Computed values

Task: estimate the DD-RSH-CAM result for interstitial Au in GeSi3 (space group P-4m2) (an ordered alloy) (remark: a lower state may be missing; this method missed its lab check).
Answer: highest stable charge 1 e

Task: estimate the r2SCAN+rVV10 with HSE06 band edges result for a fluorine-on-phosphorus substitution in cubic In4AsP3 (space group P-43m) (atomically ordered alloy).
Answer: highest stable charge 2 e and lowest stable charge 0.00 e

Q: What does HSE06 give for a zinc-on-zirconium substitution in orthorhombic HZO (space group Cmmm)?
A: The highest stable charge is 3 e and the lowest stable charge is -2 e.

Task: estimate the r2SCAN with HSE06 band edges result for the zinc interstitial in tetragonal lead titanium oxide (space group P4mm) (remark: a lower state may be missing; a further charge may be stable).
Answer: highest stable charge 2 e and lowest stable charge 0.00 e

Task: estimate the HSE06 result for the silver interstitial in zinc-blende indium(III) arsenide (space group F-43m) (remark: a lower state may be missing; this method missed its lab check).
Answer: highest stable charge 1 e and lowest stable charge 0.00 e

Task: estimate the r2SCAN+rVV10 with HSE06 band edges result for the nitrogen interstitial in B3 aluminum antimonide (remark: a lower state may be missing).
Answer: highest stable charge 1 e and lowest stable charge -3 e

Task: estimate the r2SCAN with HSE06 band edges result for As on Si's site in ZrSiO4 (space group I41/amd) (remark: this method missed its lab check).
Answer: highest stable charge 1 e and lowest stable charge -1 e

Q: What does HSE06 give for Al on Ta's site in B-Ta2O5 (space group C2/c) (remark: a further charge may be stable)?
A: The highest stable charge is 0.00 e and the lowest stable charge is -2 e.

Task: estimate the DD-RSH-CAM result for a sodium-on-antimony substitution in rhombohedral antimony tritelluride (space group R-3m) (remark: a further charge may be stable; this method missed its lab check).
Answer: highest stable charge 0.00 e and lowest stable charge -2 e

Task: estimate the dielectric-dependent range-separated hybrid r2SCAN result for La substitutional at the W site of freestanding single-layer 2H-WSe2 (remark: a further charge may be stable).
Answer: highest stable charge 1 e and lowest stable charge -2 e

Q: What does r2SCAN with HSE06 band edges give for the potassium interstitial in wurtzite gallium(III) nitride (space group P6_3mc) (remark: a lower state may be missing)?
A: The highest stable charge is 1 e and the lowest stable charge is 0.00 e.

Task: estimate the HSE06 result for a molybdenum-on-zirconium substitution in rhombohedral PZT 50/50 (space group R3m) (remark: a further charge may be stable).
Answer: highest stable charge 2 e

Q: What does HSE06 give for H on O's site in Zn2SnO4 (space group P4122) (on the 8d site with 3 Zn + 1 Sn neighbours at a mean 2.04 Å) (remark: a further charge may be stable; this method missed its lab check)?
A: The highest stable charge is 1 e and the lowest stable charge is 0.00 e.

Q: What does DD-RSH-CAM give for the ruthenium interstitial in trigonal tellurium (space group P3_121) (remark: a lower state may be missing; a charge may not be stable; this method missed its lab check)?
A: The highest stable charge is 2 e and the lowest stable charge is -1 e.

Q: What does HSE06 give for an antimony-on-indium substitution in wurtzite indium(III) nitride (remark: a further charge may be stable; this method missed its lab check)?
A: The highest stable charge is 2 e and the lowest stable charge is 0.00 e.

Task: estimate the DD-RSH-CAM result for a tin-on-antimony substitution in zinc-blende gallium antimonide (space group F-43m) (remark: this method missed its lab check).
Answer: highest stable charge 0.00 e and lowest stable charge -1 e